First-principles data

According to r2SCAN meta-GGA, an O atom (bonded to 3 In and 1 Zn; 2.94 Å from the defect) at an O vacancy holding two H (charge 0; as two H on metals; the missing O was bonded to 2 In and 2 Zn; nearest metals Zn at 1.9 Å, In at 2.2 Å, In at 2.5 Å, Zn at 2.7 Å and Zn at 3.6 Å) in amorphous In-Zn oxide (In:Zn = 1:5) (remark: such values missed their lab check; a learned potential made the glass) has a C_Q(¹⁷O) of 2.49 MHz and a ηQ of 0.73.
At the r²SCAN-D4//ωB97X-D3(BJ) level, the gas-phase dissociative ionization e⁻ + Y(NH2)(NEtMe)2 → Y(NH2)(NEtMe) + NEtMe⁺ (rearranged) + 2 e⁻ (remark: not checked against measurements) shows a thermochemical onset at 0 K of 8.67 eV.
According to binary-encounter-Bethe (BEB) theory on G0W0 levels//ωB97X-D3(BJ), gaseous NbO(OH)(OiPr)2 (name: hydroxodiisopropoxooxoniobium) (remark: not checked against measurements) has a maximum total electron ionization cross section σ_max of 29.0 Å² and an electron impact energy at maximum σ_ion of 81 eV.
At the HISS level, an ordinary near-interfacial Si–Si bond in a SiO₂-on-Si₀.₇₅Ge₀.₂₅(001) stack (Si₀.₇₅Ge₀.₂₅ strained to a∥ = a_Si) (1.6 Å into the Si0.75Ge0.25 from interface 1) (remark: one site in one model; shallow levels aren't counted) shows a lowest-energy charge state over the entire Si₀.₇₅Ge₀.₂₅ bandgap of 0.00 e.
According to r2SCAN meta-GGA, an O atom (neighbours Ga at 1.86 Å (which has 4 O), Ga at 1.88 Å (4 O), Ga at 1.92 Å (2 O); 2.72 Å from the defect) at an O vacancy with one H 2.1 Å away (charge 0; as H on metal; the missing O was bonded to 2 Ga; the metals nearest to the vacant site are Ga at 1.2 Å, Ga at 2.2 Å, Ga at 3.2 Å, Ga at 3.5 Å and Ga at 3.5 Å) in amorphous Ga₂O₃ (a-Ga₂O₃) (remark: not checked against measurements; a learned potential made the glass; this form is never the stable one in HSE06) has an isotropic hyperfine interaction constant of the ¹⁷O nucleus of -52.9 MHz, a smallest-magnitude principal value of the ¹⁷O hyperfine tensor of -47.5 MHz, a principal ¹⁷O HFCC (middle in magnitude) of -47.8 MHz and a ¹⁷O HFC tensor principal value of greatest magnitude of -63.2 MHz.
According to r2SCAN meta-GGA, a Li-for-Mo substitution (LiMo) in trimolybdenum silicide in #223 (rich limits set by the pure elements or spontaneous vacancies, ignoring other compounds) (remark: not checked against measurements) has a dissolution energy of Li from bulk Li (Mo-rich) of 1.21 eV and a dissolution energy of Li from bulk Li (Si-rich) of 0.77 eV.
According to r²SCAN ΔSCF on HSE06 geometries, an O atom (bonded to 1 H at 0.97 Å, 1 Ga at 1.91 Å and 1 Zn at 1.92 Å; bonded to the added H; 1.5 Å into the amorphous InGa3Zn2O8 from the interface) at Al on Ga's site with added H (charge +1; 1.4 Å into the amorphous InGa3Zn2O8 from the interface) in a stack of amorphous HfO2 on amorphous InGa3Zn2O8 (remark: atoms' shifts narrowly missed their lab check; one small model of the interface) has a XPS binding-energy shift of O 1s from the same atom's defect-free value of 2.15 eV.
At the r²SCAN+rVV10 level, SiHMe3 adsorbed on bare In0.5Ga0.5As(110) (coverage 0.69 per nm², intact) (remark: the alloy is an ordered stand-in) shows a net atoms-in-molecules (Bader) charge on the adsorbate of 0.03 e and an E_vac(after adsorption) − E_vac(before adsorption) of -0.52 eV.
At the HSE06 hybrid DFT level, the C–B complex (CSi–BSi) in 4H-silicon carbide (4H polytype, charge 0, spin 1/2, on the quasi-cubic site of Si and the quasi-cubic site of Si, about C1 symmetry, nucleus: Si with 4 C at 1.86 to 1.92 Å, 1.92 Å from the atom with the most spin) shows a N↑ − N↓ in the atom's Voronoi cell of 0.012 electrons, a local s-channel spin population (PAW-sphere projection) of -0.003 electrons, a p-orbital spin population in the atom's PAW sphere of -0.008 electrons and a d-orbital spin population in the atom's PAW sphere of 0.011 electrons.
At the rev-vdW-DF2//r²SCAN+rVV10 level, the reaction O-H* + MgCp2 → O-Mg(C5H5)* + CpH (first ligand exchange) on hydroxylated monoclinic-phase HfO₂ (001), bridging OH site density 7.6 per nm² (1.06 nm² cell) (remark: r2SCAN+rVV10 missed its lab check on barriers; a higher saddle may lie on the way) shows an activation barrier relative to the adsorbed state of 0.25 eV, an ETS − E(separated reactants) of -0.68 eV and an activation energy of the reverse reaction starting from the adsorbed products of 0.78 eV.
At the DFT (PBEsol) level, the band of the torsion of OH bonded to Si (one mode per cell) at the reacting site before the step Hf-O-H* + SiMe3(NMe2) → Hf-O-SiMe3* + HNMe2 (earlier: HfCl4 binds at O-H and loses Cl as HCl, then H2O replaces the grafted group's Cl with OH, releasing HCl (three times)) on Q³ α-cristobalite SiO₂(101) surface (4.9 SiOH nm⁻²) (1.6 nm² cell) (remark: such values missed their lab check in r2SCAN+rVV10) shows a band position (harmonic approximation) of 869 cm^-1.
At the HSE06 hybrid DFT level, an P atom on the Si site of a Si dangling bond backed by three N, near the interface of Si₃N₄ on the polar faces of Al₀.₂₅Ga₀.₇₅N (1.0 Å into the amorphous Si3N4 from interface 2, the N face, (000-1), of Al0.25Ga0.75N against Si3N4) (remark: one site in one model; the defect moves or rebonds away from this site) shows a total spin magnetisation in charge state +2 of 0.00 Bohr magnetons, a shortest bond distance from the P atom, to a neighbouring N, charge state +2 of 1.647 Å and a partial charge of the phosphorus atom from intrinsic atomic orbitals, charge state +2 of 1.77 e.
At the DFT (PBEsol) level, defective anatase TiO₂ (16 f.u. cell, 4 Ti → Sb, 1 Ti vacancy) (lowest arrangement found, stress-free, space group P1, the ideal anatase cell's axes a ≤ b) (remark: not checked against measurements) shows a unit-cell edge length a of 3.814 Å, a lattice parameter b of 3.840 Å, a c-axis lattice constant of 9.669 Å, a Vf.u. of 35.41 Å³ and a maximum angular distortion of the unit cell from 90° of 0.2 deg.
At the HSE06 hybrid DFT level, the Sc–Ca complex (ScGa–CaGa) in gallium nitride (charge 0, spin 1/2, about C1 symmetry, nucleus: Ga with 4 N at 1.92 to 1.96 Å, 1.96 Å from the atom with the most spin, the lower in isotropic coupling's size of 2 such) (remark: the isotropic part lacks core polarization) shows a ⁶⁹Ga isotropic hyperfine coupling of -95.4 MHz and a ⁶⁹Ga anisotropic hyperfine parameter b (A∥ = a + 2b) of 1.29 MHz.
According to r2SCAN meta-GGA, zinc blende AlN with B on 8.33% of the cation sites and La on 8.33% of the cation sites (stress-free, one quasi-random Al40B4La4N48 cell) (remark: the same calculation in HSE06 missed its lab check) has a calculated VBM–CBM gap (counting any defect levels) of 2.92 eV.
According to rev-vdW-DF2, Ir(Me-amd)(CO)2 adsorbed on Ir(111) precovered with 6.2 CN per nm² (1.61 nm² cell, Me-amd: N,N'-dimethylacetamidinate) (remark: this method missed its lab check on clean surfaces; the layer rearranges into a higher form than its reference, and a lower one may exist; the search may have missed a lower arrangement of the layer) has a binding energy to the surface (negative if bound) of -3.73 eV.
According to r²SCAN+rVV10//rev-vdW-DF2, the reaction iPr-dad* → 2 CH3CH(CH3)NCH* on Al-terminated NiAl(100) (iPr-dad: 1,4-diisopropyl-1,4-diazabutadiene) (remark: not checked against measurements) has a reaction energy at infinite separation of the adsorbed species of -0.91 eV.
According to ωB97M-V/C-PCM//B3LYP-D4, Ge–Ge bond rupture on NH₂O⁻ attack in aqueous medium (germanium represented by the cluster GeH₂(OH)–GeH₃) (3 further explicit waters, etchant at 1 mol/L, associative path) (remark: this method missed its lab check) has a ΔG(separated reactants → reactant complex) at 25 °C of -3.8 kJ/mol, a relative free energy ΔG of the adduct IM1 at 25 °C (separated reactants taken as zero) of 3.7 kJ/mol, a ΔG(separated reactants → TS2) for Ge–Ge bond cleavage at 25 °C of 45.8 kJ/mol, a Gibbs free energy of the second intermediate (bond cleaved, new group on the central atom) relative to the separated reactants at 25 °C of 35.0 kJ/mol, a free energy of the H-transfer transition state TS3 relative to the isolated reactants at 25 °C of 60.0 kJ/mol and a relative Gibbs energy of the post-reaction complex (25 °C, separated reactants as zero) of 6.0 kJ/mol.
According to r2SCAN meta-GGA, beryllium and hafnium co-doped GaN, hexagonal BN-like polymorph with planarity enforced, 16.7% and 16.7% of cation sites respectively (stress-free, one quasi-random Ga32Be8Hf8N48 cell) (remark: not checked against measurements) has a relative energy (wurtzite phase = 0) of 297.9 meV per formula unit.
At the r²SCAN+rVV10 level, O-vacancy defect near the interface of an amorphous La₂O₃ film on amorphous SiO₂ (5.9 Å into the amorphous SiO2 from interface 1, total charge 0, reaction: Si-Si + HF → Si-F + H-Si) (remark: one path at one site in one model; an end point may not be fully relaxed; not checked against measurements) shows an energy of the reaction-path starting point relative to the neutral site and HF at infinite separation of -0.41 eV, an ETS − E(site⁰) − E(HF, gas) of 0.54 eV and an EFS − E(site⁰) − E(HF, gas) of -2.25 eV.
According to r²SCAN with HSE06 band edges, an Ir-for-Al substitution (IrAl) in GaAl₃P₄ in #215 (an ordered alloy) has a most positive stable charge state of 2 e.
At the r²SCAN+rVV10 level, an O atom (bonded to Mo, and to Si of the surface; O-Mo 1.89 Å, O-surface Si 1.68 Å) of intact adsorbed MoO2Cl2 on pristine p(2×2)-reconstructed Si(100) with buckled dimers (coverage 0.85 per nm²) (remark: at best metastable, as a reacted form is lower) shows a Δz above the uppermost heavy atom of the adsorbate-free surface of 1.1 Å.
At the ωB97M-V/SMD//B3LYP-D4 level, the aqueous oxidation of the Ge-Si bond of GeH2F-SiH3 (a cluster model of SiGe) by peracetic acid (3 further explicit waters, etchant at 1 mol/L, multistep oxidation) (remark: this method missed its lab check) shows a ΔG(separated reactants → reactant complex) at 25 °C of 21.2 kJ/mol, a Gibbs energy of activation Δ‡G for TS1 measured from the isolated reactants (formation of the Si-O bond, 25 °C) of 87.6 kJ/mol, a Gibbs energy change on forming the intermediate (bond not yet broken) from the isolated reactants at 25 °C of 74.9 kJ/mol, a Gibbs energy of the second transition state relative to the separated reactants (Ge-O forms, Ge-Si breaks, O-O breaks and H transfer, 25 °C) of 91.7 kJ/mol and a relative Gibbs energy of the post-reaction complex (25 °C, separated reactants as zero) of -429.2 kJ/mol.
According to r²SCAN-D4/SMD//B3LYP-D4, the aqueous cleavage of the Si-Ge bond of SiH2(GeH3)-GeH3 (a cluster model of SiGe) by water (6 further explicit waters, in pure water, associative path) (remark: this method missed its lab check; the change with temperature is unreliable; ωB97M-V's barriers for Ge and SiGe are far above those from measured etch rates) has a lg(k/s⁻¹) per bond from Eyring theory in pure H2O at 80 °C of -3.0 and a lg(k/s⁻¹) per bond from Eyring theory in pure H2O at 160 °C of -1.7.
According to HSE06 on r²SCAN geometries, an O atom (bonded to 2 Ga and 2 Zn; 3.88 Å from the defect) at interstitial H (charge -1; as a hydroxyl; nearest metals Ga at 2.4 Å, Zn at 2.5 Å, Zn at 2.7 Å, Ga at 3.2 Å and Ga at 3.2 Å) in amorphous gallium zinc oxide with an atomic Ga:Zn ratio of 2:1 (remark: such values missed their lab check; a learned potential made the glass; metals trap two of the electrons) has a C_Q(¹⁷O) of -3.60 MHz.
At the transition-state theory on RPBE with r²SCAN+rVV10's prefactor level, a single Mn adatom on bare WC(0001), ending in W (remark: the same calculation in r2SCAN+rVV10 missed its lab check on barriers; functionals disagree on its spin) shows an adatom hop rate per path along the easy diffusion direction at 25 °C of 1.8e+10 s⁻¹ and an adatom hop rate per path along the easy diffusion direction at 100 °C of 4.3e+10 s⁻¹.
At the PBE0-D3(BJ)/SMD//B3LYP-D4 with no outer waters level, the aqueous conversion of [Fe(C3H4N2)2(OH)(H2O)3]²⁺ (octahedral, sextet, ligand bound by 2 ring N, protonated at ring N ×2) to [Fe(C3H4N2)2(OH)(H2O)2]²⁺ (trigonal bipyramidal, sextet, ligand bound by 2 ring N, protonated at ring N ×2) (balanced by liquid water; ligand, in any protonation state: imidazole) (remark: not checked against measurements) shows a standard ΔG at 25 °C of 11.4 kJ/mol.
According to HSE06 on r²SCAN geometries, an O atom (bonded to 3 In and 1 Ga; 3.63 Å from the defect) at interstitial H (charge -1; as a hydroxyl; nearest metals Ga at 2.4 Å, In at 2.7 Å, In at 2.8 Å, Ga at 2.8 Å and In at 3.0 Å) in amorphous In-Ga oxide (In:Ga = 2:1) (remark: such values missed their lab check; a learned potential made the glass; it may ionize in a larger cell; metals trap two of the electrons, and in HSE06 such forms are almost never as stable as charge +1) has a C_Q(¹⁷O) of 3.36 MHz.
According to PBEsol on r²SCAN geometries, a Nb interstitial defect (Nbᵢ) in vanadium nitride in #187 (remark: not checked against measurements; it pushes an atom of V off its site) has a solution energy of Nb relative to bulk Nb of 9.96 eV.
At the LAK ΔSCF on r²SCAN geometries level, a Ga atom (with a share of the trapped electrons; neighbours O at 1.88, 1.94 and 2.08 Å; nearest metal Ga at 2.38 Å; 4.11 Å from the defect) at interstitial H (charge -1; as a hydroxyl; nearest metals Ga at 2.4 Å, Ga at 2.5 Å, Ga at 2.9 Å, Ga at 3.0 Å and Ga at 3.2 Å) in amorphous gallium zinc oxide with an atomic Ga:Zn ratio of 5:1 (remark: not checked against measurements; a learned potential made the glass; metals trap two of the electrons; includes a lasting rearrangement of the glass; without the cell's charged background, about 0.2 eV higher per unit of positive charge) shows a Ga 2p core-level binding energy shift relative to the Ga average in the defect-free film of -0.52 eV.
According to HSE06 on r²SCAN geometries, an O atom (bonded to 1 In and 3 Ga at 1.93 to 2.26 Å) in amorphous indium gallium oxide with an atomic In:Ga ratio of 1:5 (defect-free, quenched sample 4) (remark: such values missed their lab check; a learned potential made the glass) has a C_Q(¹⁷O) of -1.52 MHz.
At the DD-PBE0 on HSE06 geometries level, the Si–Cu complex (SiZn–CuZn) in zinc oxide (charge +2, spin 1/2, about C1 symmetry, nucleus: O with 1 Cu at 1.88 Å and 3 Zn at 1.98 to 2.00 Å, 1.88 Å from the atom with the most spin) shows a ¹⁷O isotropic hyperfine coupling constant of -12.5 MHz, an A_dip(¹⁷O) (A∥ = A_iso + 2A_dip) of -11.5 MHz, an oxygen-17 quadrupole coupling constant (QCC) of -1.10 MHz and a N↑ − N↓ in the atom's Voronoi cell of 0.062 electrons.